DFT results

At the r²SCAN shifted to the HSE06 gap level, LaAuOSe (No. 100) shows a refractive index at 589 nm (across c) of 3.22 and a refractive index at 589 nm (along c) of 3.11. At the r²SCAN shifted to the HSE06 gap level, CdCr2SeS3 (No. 44) shows a refractive index at 589 nm (along a) of 3.25, a refractive index at 589 nm (along b) of 3.23 and a refractive index at 589 nm (along c) of 3.27. At the r²SCAN+rVV10 shifted to the HSE06 gap level, RbAuI2Br (C2/m) shows a refractive index at 589 nm (along b) of 1.17, a refractive index at 589 nm (along c) of 1.15 and a refractive index at 589 nm (perpendicular to the bc plane) of 2.35. According to r²SCAN+U shifted to the HSE06 gap, Sr2CoTcO6 (P-1) has a refractive index at 589 nm (at 35° from b) of 2.54, a refractive index at 589 nm (at 36° from a) of 2.82 and a refractive index at 589 nm (at 42° from c) of 3.02. According to r²SCAN+U shifted to the HSE06 gap, Li2MnSiO4 (No. 31) has a refractive index at 589 nm (along a) of 1.70, a refractive index at 589 nm (along b) of 1.68 and a refractive index at 589 nm (along c) of 1.70. At the r²SCAN shifted to the HSE06 gap level, KCaCd2F8 (No. 47) shows a refractive index at 589 nm (along a) of 1.51, a refractive index at 589 nm (along b) of 1.61 and a refractive index at 589 nm (along c) of 1.49. According to r²SCAN+rVV10 shifted to the HSE06 gap, BaMg2As2 (Fddd) has a refractive index at 589 nm (along a) of 3.29, a refractive index at 589 nm (along b) of 3.56 and a refractive index at 589 nm (along c) of 3.20. At the r²SCAN+rVV10 shifted to the HSE06 gap level, Rb3N2F9 (P321) shows a refractive index at 589 nm (across c) of 1.41 and a refractive index at 589 nm (along c) of 1.35. According to r²SCAN+U shifted to the HSE06 gap, Tl2CaFeF6 (No. 139) has a refractive index at 589 nm (across c) of 1.79 and a refractive index at 589 nm (along c) of 1.80. According to r²SCAN shifted to the HSE06 gap, In2HfO5 (Pnma) has a refractive index at 589 nm (along a) of 2.08, a refractive index at 589 nm (along b) of 2.14 and a refractive index at 589 nm (along c) of 2.09. At the r²SCAN shifted to the HSE06 gap level, SrHg(SeO3)2 (No. 148) shows a refractive index at 589 nm (across c) of 2.02 and a refractive index at 589 nm (along c) of 1.85. At the r²SCAN+U shifted to the HSE06 gap level, Ba2FeO3F (No. 129) shows a refractive index at 589 nm (across c) of 2.03 and a refractive index at 589 nm (along c) of 1.97. At the r²SCAN+rVV10 shifted to the HSE06 gap level, CsAcSeS (No. 160) shows a refractive index at 589 nm (across c) of 2.24 and a refractive index at 589 nm (along c) of 2.17. At the r²SCAN+rVV10 shifted to the HSE06 gap level, NbAsPCl13 (No. 36) shows a refractive index at 589 nm (along a) of 2.01, a refractive index at 589 nm (along b) of 2.02 and a refractive index at 589 nm (along c) of 2.01. According to r²SCAN+U shifted to the HSE06 gap, LiFe(CO3)(SO4) (P21) has a refractive index at 589 nm (along b) of 1.58, a refractive index at 589 nm (nearly perpendicular to the bc plane) of 1.59 and a refractive index at 589 nm (at 5° from c) of 1.73. According to r²SCAN+rVV10 shifted to the HSE06 gap, NaPbYCl6 (No. 163) has a refractive index at 589 nm (across c) of 1.88 and a refractive index at 589 nm (along c) of 1.86.